Simulation summary

We ran WC on MoFe2B4 [Immm] and found that its magnetic moment per atom is 0.20 μB per atom.